DFT results

cassiterite (tin dioxide), hafnium-for-tin substitution (Hf(Sn)), zero net charge by hybrid DFT (HSE06) → shortest Hf–O distance around Hf (×2) 2.07 Å, Hf–O bond-stretching force constant (2 nearest O neighbours) 5.6 eV/Å², Hf–O distance (3rd to 6th nearest O atoms) 2.07 Å, spring constant for stretching between hafnium and the 3rd to 6th closest oxygen atoms 6.3 eV/Å²
rutile germanium dioxide [No. 136], hafnium-for-germanium substitution (Hf(Ge)), zero net charge by DFT (r2SCAN) → shortest Hf–O distance around Hf (×2) 2.02 Å, Hf–O bond-stretching force constant (2 nearest O neighbours) 9.9 eV/Å², Hf–O distance (3rd to 6th nearest O atoms) 2.02 Å, spring constant for stretching between hafnium and the 3rd to 6th closest oxygen atoms 10.6 eV/Å²
ZnO (zinc oxide), hafnium-for-zinc substitution (Hf(Zn)), q = +2 by hybrid DFT (HSE06) → shortest Hf–O distance around Hf (×3) 1.96 Å, Hf–O bond-stretching force constant (3 nearest O neighbours) 18.0 eV/Å², 4th shortest Hf–O interatomic distance 1.96 Å, spring constant along the line from hafnium to the 4th closest oxygen atom 17.1 eV/Å²